According to DFT (r2SCAN), a Hf_Si-Naᵢ pair in alpha-quartz SiO₂ (space group P3₂21) (in its lowest form at each charge) (remark: not checked against measurements) has a relaxation volume (charge +1, Fermi level at the valence band top) of 35.9 Å³, a relaxation volume (charge +1, Fermi level at the conduction band bottom) of 50.8 Å³, a slope of the formation energy with tensile biaxial strain in the (001) plane (charge +1, Fermi level at the valence band top) of -160 meV/%, a slope of the formation energy with tensile strain under uniaxial stress along [100] (charge +1, Fermi level at the valence band top, minimum over orientations) of -111 meV/% and a slope of the formation energy with tensile strain under uniaxial stress along [100] (charge +1, Fermi level at the valence band top, maximum over orientations) of 17 meV/%.